Simulation summary

| Compound | Space group | System | Theory | Result |
|---|---|---|---|---|
| B8 AlAs | - | Cr dopant on an Al site (Cr_Al), site fraction 1/18 | optB88-vdW+SOC | N(E) within ~0.4 eV of EF 0.220 states/eV per atom; total spin moment ms of the cell 2.831 μ_B; highest spin moment of any atom 2.806 μ_B; largest absolute orbital contribution to an atom's magnetic moment 0.004 μ_B |
| Y2AgGe2 | P4/mbm | neutral Ag-on-Y antisite, 30-atom cell | HSE | N(E) within ~0.4 eV of EF 0.347 states/eV per atom |
| Ta4WSe10 | Cm | - | r2SCAN+SOC | N(E) within ~0.4 eV of EF 0.406 states/eV per atom |
| C15 YbNi2 | - | - | r²SCAN | N(E) within ~0.4 eV of EF 4.808 states/eV per atom |